First-principles data

DFT (r2SCAN) gives Mg4ZnSeTe4 [Cm] (+0.75% biaxial strain in the (001) plane) an energy relative to the unstrained cell of 0.617 meV/atom and a mean in-plane stress, positive in tension of 0.421 GPa.

SCAN predicts that O2Se [P212121, no. 19] has a hole mass (harmonic mean over directions) of 7.307 m_e.

LAK predicts that CdPb4S5 [I4/mmm, no. 139] (-1% axial strain in the [100] direction) has a calculated smallest direct gap of 1.454 eV.

rVV10 gives C8H12O4 [P-1] (at 2 GPa) (remark: doubtful) a hole mass (harmonic mean over directions) of 2.260 m_e.

GW (G0W0@r2SCAN) predicts that AlAsSSe3 [P1, no. 1] (ε = +1.6% along [010], all other strain components zero) has a calculated band gap of 2.51 eV.

DFT-PBEsol predicts that AgCuGeTe4Zn [I-4, no. 82] (under biaxial strain of -2% in the (001) plane) has a density of states within about 0.2 eV of the Fermi level of 0.115 states/eV per atom, an energy relative to the unstrained cell of 4.078 meV/atom and a mean in-plane stress, positive in tension of -1.168 GPa.

PBEsol+DMFT gives AgLaNi4 [F-43m, no. 216] a largest lasting moment of a d shell in the paramagnet of 0.214 μB, a largest instantaneous moment of a d shell of 1.020 μB and a mass enhancement of the quasiparticles of 1.878.

AM05 gives V6WFe [Amm2] (+0.5% biaxial strain in the (001) plane) a density of states within about 0.2 eV of the Fermi level of 1.069 states/eV per atom.

PET-MAD-S 1.6 (machine-learned potential) gives Ag4Au4Pt [I4/mmm, no. 139] an elastic constant C44 of 34.95 GPa, a Poisson's ratio (Hill average) of 0.390, a longitudinal speed of sound in a polycrystal of 3.207 km/s, a transverse speed of sound in a polycrystal of 1.363 km/s and an elastic Debye temperature of 177.2 K.

DFT (r2SCAN) gives AgAlC2Nb4 [P-6m2, no. 187] a volume of 14.9 Å³/atom.

DFT-PBEsol gives AlGaInN3 [P3m1, no. 156] (remark: doubtful) a static permittivity of 11.5.

hybrid DFT (HSE06) gives rhombohedral KNbO3 [R3m, no. 160] (+1.5% shear, axes [11-20] and [1-100]) (remark: doubtful) a hole mass (harmonic mean over directions) of 1.508 m_e.

r2SCAN+D3(BJ) gives CNb2Se2 [P-3m1, no. 164] a volume of 17.2 Å³/atom.

DFT (r2SCAN) gives AgAl5CuRh [P3m1, no. 156] a volume of 15.4 Å³/atom.

DFT-PBEsol gives Ag2CuFeO8P2 [P-4, no. 81] a largest spin moment on one atom of 3.532 μB.

DD-RSH-CAM predicts that I3OP [Pmn21, no. 31] (+1.5% axial strain in the [001] direction) (remark: doubtful: the differences between the cells may be largely numerical noise or rounding) has a calculated smallest direct gap of 4.525 eV.